formula	system	method	O-Si distance at the transition state (a bond that the reaction forms) [Å]	Si-Cl distance at the transition state (a bond that the reaction breaks) [Å]	lower bound on the transition state's imaginary frequency [cm-1]	zero-point correction to the transition-state energy (relative to the separated reactants) [eV]
α-cristobalite SiO2(101) with 4.9 Cl per nm²	reaction MoOCl4 → MoOCl4(Cl)* (in which the surface's Si-Cl bond parts, with what it took from the surface in brackets), 1.63 nm² cell	r²SCAN+rVV10	1.99	2.21	59	0.01